With PBE, we obtain for BeCdO2 [P3m1] (on the lattice of BeZnO2) a mean distance to the closest neighbouring atom of 1.733 Å and an average of the 4 shortest interatomic distances from the Cd site of 2.053 Å. With PBE, we obtain for Ag3Cu3Sn2 [Pm] (+2% biaxial strain in the (100) plane, other dimensions held) a mean distance to the closest neighbouring atom of 2.813 Å, a minimum first-shell distance around Sn of 2.817 Å and a first-shell Sn bond distance (max.) of 3.100 Å. With PBE, we obtain for Ce<sub>2</sub>Ni<sub>2</sub>In [P4/mbm] (lattice fixed to that of La<sub>2</sub>Ni<sub>2</sub>In) a mean distance to the closest neighbouring atom of 2.853 Å and an average of the 6 shortest interatomic distances from the Ce site of 2.989 Å. Calculations on a sheet of PbBi2Se4 (+3% uniaxial strain in its plane, at right angles to a shortest lattice vector, other dimensions held) with r²SCAN yield a mean distance to the closest neighbouring atom of 2.951 Å, a thickness between the outermost atoms of 10.44 Å, a minimum first-shell distance around Pb of 3.067 Å and a first-shell Pb bond distance (max.) of 3.081 Å. Calculations on Pb<sub>2</sub>PdHgO<sub>4</sub> [P4/mmm] (lattice fixed to that of Ba<sub>2</sub>PdHgO<sub>4</sub>) with PBEsol yield a mean distance to the closest neighbouring atom of 2.169 Å and an average of the 8 shortest interatomic distances from the Pb site of 2.841 Å. Calculations on ZnSnO<sub>2</sub> [P4/nmm] (lattice fixed to that of CdSnO<sub>2</sub>) with PBE+D3(BJ) yield a mean distance to the closest neighbouring atom of 2.125 Å and an average of the 4 shortest interatomic distances from the Zn site of 2.069 Å. With PBEsol, we obtain for ordered Al<sub>0.5</sub>Ga<sub>0.5</sub>P [P-4m2] (-3% biaxial strain in (001), no Poisson relaxation) a mean distance to the closest neighbouring atom of 2.314 Å, a minimum first-shell distance around P of 2.308 Å and a first-shell P bond distance (max.) of 2.321 Å. With r²SCAN, we obtain for a sheet of Pt2SSe3 a mean distance to the closest neighbouring atom of 2.456 Å, a thickness between the outermost atoms of 2.695 Å, a unit cell dimension a of 6.339 Å, a lattice constant b of 7.320 Å and an average of the 6 shortest interatomic distances from the Pt site of 2.482 Å.